DFT results

Compound; Symmetry; Case; Method; Result; measured
Y₆As₅Te; C2/m, No. 12; -; r²SCAN; "density 5.64 g/cm3; decomposition energy ΔEd (compound minus competing phases) 1 meV per atom; cohesive energy of the solid 5.25 eV atom⁻¹; D(EF) 0.17 per eV per atom"; -
Ba2OTe; P4/nmm; -; r2SCAN+rVV10; "density 5.48 g/cm3; decomposition energy ΔEd (compound minus competing phases) -47 meV per atom; cohesive energy of the solid 4.97 eV atom⁻¹"; -
Al₃Tb₂Ge₄; Cmce, No. 64; -; r²SCAN; "density 6.62 g/cm3; decomposition energy ΔEd (compound minus competing phases) 56 meV per atom; D(EF) 0.23 per eV per atom"; -
TiScP; P4/nmm, No. 129; -; r²SCAN; "density 4.12 g/cm3; decomposition energy ΔEd (compound minus competing phases) -40 meV per atom; cohesive energy of the solid 5.28 eV atom⁻¹; D(EF) 0.65 per eV per atom"; -
RbAuTl4; Pmma; -; r²SCAN; "density 9.68 g/cm3; decomposition energy ΔEd (compound minus competing phases) -4 meV per atom; cohesive energy of the solid 2.22 eV atom⁻¹; D(EF) 0.36 per eV per atom"; -
In₃AgAs₂S₂; P4̄m2, No. 115; -; r²SCAN; "density 5.21 g/cm3; decomposition energy ΔEd (compound minus competing phases) 27 meV per atom; cohesive energy of the solid 3.18 eV atom⁻¹"; -
SnCu₂Ca₂; Cmmm, No. 65; -; r²SCAN; "density 4.86 g/cm3; decomposition energy ΔEd (compound minus competing phases) 123 meV per atom; cohesive energy of the solid 3.37 eV atom⁻¹; D(EF) 0.40 per eV per atom"; -
Ru₂ScSi₂; I4/mmm, No. 139; -; r²SCAN; "density 6.43 g/cm3; decomposition energy ΔEd (compound minus competing phases) 25 meV per atom; cohesive energy of the solid 6.03 eV atom⁻¹; D(EF) 0.49 per eV per atom"; -
Ni₃Sr₄C₅; C2/m, No. 12; -; r²SCAN; "density 4.59 g/cm3; decomposition energy ΔEd (compound minus competing phases) -26 meV per atom; cohesive energy of the solid 5.12 eV atom⁻¹; D(EF) 0.21 per eV per atom"; -
Tl₃BS₃; P2₁/m, No. 11; -; r2SCAN+rVV10; "density 6.92 g/cm3; decomposition energy ΔEd (compound minus competing phases) -13 meV per atom; cohesive energy of the solid 3.74 eV atom⁻¹"; -
TiPb₁₅O₁₇; Pmm2, No. 25; -; r2SCAN+rVV10; "density 9.25 g/cm3; decomposition energy ΔEd (compound minus competing phases) 5 meV per atom; cohesive energy of the solid 4.49 eV atom⁻¹"; -
Ba3GaGe3; Imm2; -; r²SCAN; "density 5.39 g/cm3; decomposition energy ΔEd (compound minus competing phases) 12 meV per atom; cohesive energy of the solid 3.61 eV atom⁻¹; D(EF) 0.38 per eV per atom"; -
ThFeSi3; I4mm; -; r²SCAN; "density 7.48 g/cm3; decomposition energy ΔEd (compound minus competing phases) 0 meV per atom; cohesive energy of the solid 5.44 eV atom⁻¹; D(EF) 0.37 per eV per atom"; -
PtNiMn₂Sb₂; R3m, No. 160; -; r²SCAN; "density 9.08 g/cm3; decomposition energy ΔEd (compound minus competing phases) 11 meV per atom; cohesive energy of the solid 4.13 eV atom⁻¹; D(EF) 0.31 per eV per atom"; -
Fe₇Mo₆; R3̄m, No. 166; -; r²SCAN; "density 9.29 g/cm3; decomposition energy ΔEd (compound minus competing phases) 129 meV per atom; cohesive energy of the solid 4.98 eV atom⁻¹; D(EF) 0.95 per eV per atom"; -
CaLi₂SiSe₄; I4̄2m, No. 121; -; r2SCAN+rVV10; "density 3.73 g/cm3; decomposition energy ΔEd (compound minus competing phases) 7 meV per atom; cohesive energy of the solid 3.96 eV atom⁻¹"; -
ordered In₀.₂₅Al₀.₇₅Sb; P4̄3m, No. 215; -; r2SCAN+rVV10; "density 4.66 g/cm3; decomposition energy ΔEd (compound minus competing phases) 6 meV per atom; cohesive energy of the solid 3.36 eV atom⁻¹"; -
FeMn₇; Im3̄m, No. 229; -; r²SCAN; "density 6.67 g/cm3; decomposition energy ΔEd (compound minus competing phases) 53 meV per atom; cohesive energy of the solid 3.36 eV atom⁻¹; D(EF) 0.94 per eV per atom"; -
Al₂Te₂Se; Imm2, No. 44; -; r2SCAN+rVV10; "density 4.33 g/cm3; decomposition energy ΔEd (compound minus competing phases) 22 meV per atom; cohesive energy of the solid 3.71 eV atom⁻¹"; -
Al₂BeSiN₄; Pc, No. 7; -; r²SCAN; "density 3.27 g/cm3; decomposition energy ΔEd (compound minus competing phases) 19 meV per atom; cohesive energy of the solid 5.85 eV atom⁻¹"; -
Sc2AsSe; P63/mmc; -; r2SCAN+rVV10; "density 4.93 g/cm3; cohesive energy of the solid 5.28 eV atom⁻¹; D(EF) 0.505 per eV per atom"; -
Pt₂CaSi₂; P4/nmm, No. 129; -; r²SCAN; "density 9.30 g/cm3; cohesive energy of the solid 5.57 eV atom⁻¹; D(EF) 0.406 per eV per atom"; -
Ba₃As₂O₈; R3̄m, No. 166; -; r²SCAN; "density 5.57 g/cm3; decomposition energy ΔEd (compound minus competing phases) -171 meV per atom; cohesive energy of the solid 5.18 eV atom⁻¹"; density 5.6 g/cm³ (trigonal)
V₂NbP; P4₂/n, No. 86; no spin; r²SCAN; "density 6.68 g/cm3; cohesive energy of the solid 5.48 eV atom⁻¹; D(EF) 0.733 per eV per atom"; -